{"formula": "Rb3MoO3F3", "sg": "R3", "xc": "DFT (r2SCAN)", "calculated direct band gap [eV]": 4.43}
{"formula": "FrAmI3 (francium americium iodide)", "sg": "No. 63", "xc": "hybrid DFT (HSE06)", "calculated direct band gap [eV]": 2.13}
{"formula": "Cs4RuO5 (cesium ruthenium oxide)", "sg": "No. 5", "xc": "hybrid DFT (HSE06)", "calculated direct band gap [eV]": 2.61}
{"formula": "SrCuInS3 (strontium copper indium sulfide)", "sg": "No. 11", "xc": "DFT (r2SCAN)", "calculated direct band gap [eV]": 0.98}
{"formula": "C26H10F2N4S2", "sg": "No. 2", "xc": "r2SCAN+rVV10", "calculated direct band gap [eV]": 0.55}
{"formula": "Cs2TlAgBr4 (cesium thallium silver bromide)", "sg": "No. 63", "xc": "r2SCAN+rVV10", "calculated direct band gap [eV]": 3.16, "calculated band gap in the presence of spin-orbit coupling [eV]": 2.74}
{"formula": "WSb3(PO4)6", "sg": "No. 146", "xc": "r2SCAN+U", "calculated direct band gap [eV]": 1.03, "calculated band gap in the presence of spin-orbit coupling [eV]": 0.47}
{"formula": "KLi2BiCl6 (potassium lithium bismuth chloride)", "sg": "No. 148", "xc": "hybrid DFT (HSE06)", "calculated direct band gap [eV]": 4.84, "calculated band gap in the presence of spin-orbit coupling [eV]": 3.89, "calculated E_g^dir (with SOC) [eV]": 3.92}
{"formula": "PbPtCl6 (lead platinum chloride)", "sg": "No. 166", "xc": "hybrid DFT (HSE06)", "calculated direct band gap [eV]": 2.70, "calculated band gap in the presence of spin-orbit coupling [eV]": 2.47, "calculated E_g^dir (with SOC) [eV]": 2.66}
{"formula": "C16H4F10N4", "sg": "No. 2", "xc": "hybrid DFT (HSE06)", "calculated direct band gap [eV]": 3.40, "calculated band gap in the presence of spin-orbit coupling [eV]": 3.30}
{"formula": "Rb4TlF5 (rubidium thallium fluoride)", "sg": "No. 79", "xc": "hybrid DFT (HSE06)", "calculated direct band gap [eV]": 5.91, "calculated band gap in the presence of spin-orbit coupling [eV]": 5.45, "calculated E_g^dir (with SOC) [eV]": 5.49}
{"formula": "Na2FeIO6", "sg": "No. 14", "xc": "DFT (r2SCAN)", "calculated direct band gap [eV]": 1.74, "calculated band gap in the presence of spin-orbit coupling [eV]": 1.48}
{"formula": "NaMoO3F", "sg": "No. 11", "xc": "hybrid DFT (HSE06)", "calculated direct band gap [eV]": 4.82, "calculated band gap in the presence of spin-orbit coupling [eV]": 4.76}
{"formula": "Rb3Ca2F7 (rubidium calcium fluoride)", "sg": "No. 139", "xc": "hybrid DFT (HSE06)", "calculated direct band gap [eV]": 8.29, "calculated band gap in the presence of spin-orbit coupling [eV]": 8.20}
{"formula": "Na2Sc2HfSe6 (sodium scandium hafnium selenide)", "sg": "No. 12", "xc": "r2SCAN+rVV10", "calculated direct band gap [eV]": 2.10, "calculated band gap in the presence of spin-orbit coupling [eV]": 1.24}
{"formula": "RbNaAg2Br4 (rubidium sodium silver bromide)", "sg": "No. 23", "xc": "hybrid DFT (HSE06)", "calculated direct band gap [eV]": 3.55, "calculated band gap in the presence of spin-orbit coupling [eV]": 2.54}
{"formula": "Dy3CoAlS7 (dysprosium cobalt aluminum sulfide)", "sg": "No. 173", "xc": "hybrid DFT (HSE06)", "remark": "4f levels left out", "calculated direct band gap [eV]": 1.85}
{"formula": "CdAlSbSe", "sg": "No. 160", "xc": "GW (G₀W₀@r2SCAN)", "calculated direct band gap [eV]": 1.49, "Z(VBM)": 0.78, "renormalisation factor Z at the conduction-band minimum": 0.80, "calculated band gap in the presence of spin-orbit coupling [eV]": 1.30, "calculated E_g^dir (with SOC) [eV]": 1.30}
{"formula": "K5BrCl4", "sg": "R-3m", "xc": "hybrid DFT (HSE06)", "calculated direct band gap [eV]": 5.89, "calculated band gap in the presence of spin-orbit coupling [eV]": 5.73, "calculated E_g^dir (with SOC) [eV]": 5.73}
{"formula": "C14H15FN2O2S", "sg": "P-1", "xc": "hybrid DFT (HSE06)", "calculated direct band gap [eV]": 3.98, "calculated band gap in the presence of spin-orbit coupling [eV]": 3.93}
{"formula": "AgBiGe2O6", "sg": "No. 15", "xc": "hybrid DFT (HSE06)", "calculated direct band gap [eV]": 3.90, "calculated band gap in the presence of spin-orbit coupling [eV]": 3.40, "calculated E_g^dir (with SOC) [eV]": 3.56}
{"formula": "Ga2S3", "sg": "P6122", "xc": "hybrid DFT (HSE06)", "calculated direct band gap [eV]": 3.04, "calculated band gap in the presence of spin-orbit coupling [eV]": 3.04, "experiment": "Ga2S3 (Cc): band gap 2.8 eV; Ga2S3 (α, monoclinic, Cc): optical gap 3.44 eV"}
{"formula": "TlCaUCl6 (thallium calcium uranium chloride)", "sg": "No. 163", "xc": "hybrid DFT (HSE06)", "calculated direct band gap [eV]": 3.12}
{"formula": "CuAl2O4 (copper aluminum oxide)", "sg": "No. 8", "xc": "hybrid DFT (HSE06)", "calculated direct band gap [eV]": 0.55}